PBEsol gives polar orthorhombic (Pca21) ZrO2 with Be on 3.12% of the cation sites and compensating vacancies on 1.56% of the O sites (clamped to the polar phase's (111) plane at +2% biaxial strain, in its own lowest orientation, one quasi-random Zr31BeO63 cell) (remark: not checked against measurements) a shortest lattice parameter of the pseudocubic cell of 5.087 Å, a bpc (apc ≤ bpc ≤ cpc) of 5.109 Å and a max(apc, bpc, cpc) of 5.297 Å.
rev-vdW-DF2 predicts that a single Sn adatom on bare Ti-terminated TiN(111) (remark: the same calculation in r2SCAN+rVV10 missed its lab check on barriers; the program warned about an electronic state) has a ΔE_hop, easy direction of 0.122 eV.
r²SCAN on HSE06 geometries predicts that the Nb–F complex (Nb_Zr–F_i) in monoclinic zirconium(IV) oxide [P2_1/c, No. 14] (charge +1, spin 1/2, about C1 symmetry, nucleus: Nb with 7 O at 1.91 to 2.33 Å, part of the defect, 3.91 Å from the atom with the most spin) (remark: a lower, rearranged state exists) has a ∫(ρ↑ − ρ↓) dV over the atom's Voronoi cell of 0.000 electrons.
r²SCAN+rVV10 gives the band of the antisymmetric Hf-N stretch of N bonded to two C and Hf (mixed with the rock of CH3 bonded to N; bend of OH bonded to Hf and Si; one mode per cell) at the reacting site after the step B-O-H* + Hf(NMe2)4 → B-O-Hf(NMe2)3* + HNMe2 (earlier: BCl3 binds at O-H and loses Cl as HCl, then H2O replaces the grafted group's Cl with OH, releasing HCl (twice)) on Q³ α-cristobalite SiO2(101) surface (4.9 SiOH nm⁻²) (1.6 nm² cell) (remark: such values missed their lab check in r2SCAN+rVV10; the product may have lower forms) a band position (harmonic approximation) of 534 cm^-1 and a harmonic frequency with H replaced by D of 467 cm^-1.
DD-r²SCAN predicts that Cr on B's site in BN [F-43m] (net spin 2 μB at charge +1 and 3 μB at charge 0) (remark: such values missed their lab check) has a photon energy of vertical emission on electron capture at charge +1, if radiative of 2.91 eV, a vertical photoionization energy for electron emission from charge state 0 of 4.31 eV, a photon energy of vertical emission on hole capture at charge 0, if radiative of 2.37 eV and a vertical optical transition energy for hole ionization at q = +1 of 3.77 eV.
HSE06 (partly with r²SCAN force constants) + T-matrix and Boltzmann transport predicts that substitutional Pb on the In site (Pb_In) in ZnInGaO4 (IGZO) [R3m, No. 160] (ordered model, charge +1, no free-carrier scattering, 1e20 defects/cm³) (remark: the same calculation in r2SCAN missed its lab check on dopants that give free carriers; the defect's scattering is probably a little low; the real, disordered material conducts heat much less well) has a phonon thermal conductivity normal to the c-axis at 300 K of 24.4 W/m-K and a lattice thermal conductivity along the c axis at 300 K of 16.0 W/m-K.
LAK on r²SCAN geometries gives a Zn atom (bonded to 4 O; 3.52 Å from the defect) at an O vacancy holding two H (charge 0; as two H on metals; the missing O was bonded to 4 Zn; nearest metals Zn at 1.9 Å, Zn at 1.9 Å, Zn at 2.3 Å, Zn at 2.4 Å and Zn at 3.1 Å) in amorphous In-Zn oxide (In:Zn = 1:5) (remark: such values missed their lab check; a learned potential made the glass; the sign means little, as η is near 1) a ⁶⁷Zn quadrupolar coupling constant C_Q of 14.5 MHz.
ωB97M-V//r²SCAN+rVV10 gives the etch step *TiCl + HF(g) → *TiCl-F + H (on 1 O) (HF splitting its H-F bond) on chlorinated rutile TiO2(110), with 2.6 terminal Cl and 2.6 bridging Cl per nm² (1.15 nm² cell) (remark: not checked against measurements; a barrierless path may exist; a higher saddle may lie on the way; includes the strain of a crowded layer; other bonds change too; sensitive to the slab's thickness; the product isn't quite the equation's; the saddle covers only a later part of the step; the saddle covers only part of the step; the saddle may be that of another motion) a reverse barrier of 0.60 eV.
r²SCAN on HSE06 geometries predicts that the Ta–Y complex (Ta_Hf–Y_Hf) in ferroelectric orthorhombic hafnium(IV) oxide (charge +1, spin 1/2, about C1 symmetry, nucleus: Y with 8 O at 2.18 to 3.04 Å, part of the defect, 2.37 Å from the atom with the most spin) (remark: the electron may be partly the host's own) has a ∫(ρ↑ − ρ↓) dV over the atom's Voronoi cell of -0.003 electrons.
r2SCAN gives substitutional Cd on the C site (Cd_C) in WC (tungsten monocarbide) [P-6m2, No. 187] (remark: not checked against measurements) a solution energy of Cd relative to bulk Cd and diamond of 11.38 eV.
binary-encounter-Bethe (BEB) theory on G0W0 levels//ωB97X-D3(BJ) predicts that gaseous OAc (name: the neutral radical of the acetato ligand) (remark: not checked against measurements) has an electron-impact TICS at 100 eV of 7.45 Å², an electron-impact TICS at 200 eV of 6.32 Å², an electron-impact TICS at 500 eV of 3.90 Å² and an electron-impact TICS at 1000 eV of 2.42 Å².
optB88-vdW on rev-vdW-DF2 geometries gives an ordered monolayer of the alcohol C4H10O (R-OH → RO* + H*, R = butyl, H* on a surface anion) on clean rutile SnO2(110) (3.11 molecules per nm², 2 per cell) (remark: not checked against measurements; sensitive to the slab's thickness) a ΔE_rxn per molecule (vs uncoated surface + gas, negative if favourable) of -2.16 eV.
r²SCAN+rVV10 predicts that a surface Ta atom (bonded to 10 Ta, and to F of the adsorbate; level with the adsorbate-free surface's top heavy atom; one of 4 alike) beside reacted MoF6 (split into F4Mo (on Ta) and 2 × F (on Ta)) on bare Ta(110) slab (coverage 0.81 per nm²) (remark: other products may be lower) has a shortest Ta-Ta bond distance of 2.72 Å, a Ta-Ta bond length (max) of 3.35 Å and an interatomic distance of the Ta-F bond (substrate to adsorbate) of 2.19 Å.
harmonic transition-state theory on r²SCAN+rVV10//rev-vdW-DF2 predicts that the reaction AlH2(EtCp)* → AlH2* + (EtCp)* on Al/Ru-terminated RuAl(110) (remark: the same calculation in rev-vdW-DF2 missed its lab check on barriers; an adsorbate's ring lies on the surface, and has nearly left its metal; close to its periodic image, so may depend on the cell's size; the barrier may be too low, as DFT didn't follow the whole path; the slab's lower magnetic state isn't used) has a base-10 logarithm of the forward reaction rate constant in s⁻¹ at 200 °C of 1.0, a base-10 logarithm of the forward reaction rate constant in s⁻¹ at 300 °C of 3.2 and a base-10 logarithm of the forward reaction rate constant in s⁻¹ at 400 °C of 4.7.
RPBE on r²SCAN geometries gives vacancy-mediated Fe diffusion in Re (rhenium) [P6_3/mmc, No. 194] (on Re's site, paired with a vacancy of Re) a magnetic moment of Fe at the transition state of 1.20 μ_B.
r²SCAN+rVV10 gives polar orthorhombic (Pca21) ZrO2 with Sr on 6.25% of the cation sites and Nb on 12.5% of the cation sites (stress-free, one quasi-random Zr26Nb4Sr2O64 cell, uniform polarization reversal with the polar and spacer layers swapping roles) an average displacement of the anions with respect to the cations of 0.523 Å and an effective charge of an anion over its travel of -2.00 e.
optB88-vdW//rev-vdW-DF2 gives the elementary step AlH(CH3)2* → Al(CH3)2* + H* on Al3Ti(110) (Al termination) with CH3CH(CH3)O pre-adsorbed at 3.6 per nm² (1.4 nm² cell) (remark: the same calculation in rev-vdW-DF2 missed its lab check on clean surfaces' barriers; the layer rearranges into a higher form than its reference, and a lower one may exist; an adsorbed state may be short-lived; the barrier may be too low, as DFT didn't follow the whole path) an activation energy from the adsorbed reactant of 0.92 eV and a reverse activation barrier from the separately adsorbed products of 1.53 eV.
RPBE on rescaled r²SCAN geometries predicts that B at an interstitial site (B_i) in RuO2 (ruthenia) [P4_2/mnm, No. 136] (most stable site, B next to 4 O, B taken from α-rhombohedral B) (remark: not checked against measurements; run without spin, though r2SCAN would give the crystal moments) has a heat of solution without zero-point correction of -1.68 eV.
optB88-vdW//rev-vdW-DF2 predicts that CH3CH(CH3)NC(CH)NCH(CH3)CH3/CoSi2(110) with mixed Co/Si termination (remark: the same calculation in rev-vdW-DF2 missed its lab check) has a formation energy relative to CH4(g), NH3(g) and H2(g) of 5.76 eV.
ωB97X-D3(BJ) predicts that the transition state for gas-phase addition of HBr to RuOF4 to form Ru(OH)BrF4 (triplet path) (remark: spin-contaminated) has a modulus of the imaginary frequency ω‡ of 987 cm^-1, an overall charge on the first reactant's atoms by Hirshfeld (stockholder) partitioning of -0.14 e and a Nα − Nβ on the first reactant fragment of 2.00.
RPBE ΔSCF on r²SCAN+rVV10 geometries gives an O atom (bonded to 3 Pt of the surface) of the adsorbed product of the step OMe* → O* + CH3* (earlier: OMe is adsorbed alone) on bare Pt(111) (coverage 0.94 per nm²) (remark: not checked against measurements; the program warned about the relaxation's electronic state; the product may have lower forms) a core-level O 1s binding-energy shift (relative to O bonded to H and C in gaseous MeOH, after adding the adsorbate-free surface's work function) of -3.55 eV.
optB86b-vdW on r²SCAN geometries gives vacancy-mediated Rh diffusion in AlOs [Pm-3m, No. 221] (on Os's site, paired with a vacancy of Os) (remark: the same calculation in r2SCAN missed its lab check) a diffusion activation energy at constant vacancy concentration of 2.78 eV.
r²SCAN+rVV10 predicts that one Kr atom in MgAl2O4 (amorphous) (at one cell's lowest site, centred 0.26 Å from the nearest atom of the undisturbed glass, closest contact Kr to Mg 2.60 Å) (remark: not checked against measurements; a learned potential made the glass; bonds of the glass change) has a solution energy E_sol (gas-phase reference, negative = bound) of 2.75 eV and a zero-point energy correction to the solution energy of 0.03 eV.
DD-RSH-CAM gives Cu at an interstitial site (Cu_i) in ordered inverse spinel dizinc stannate [P4_122, No. 91] (remark: a lower state may be missing; less sure for a partly filled d or f shell; the host's gap may be too wide; this method missed its lab check) a trap level Et − Ev (2+/+) of 3.98 eV and a trap depth Ec − Et (2+/+) of 0.80 eV.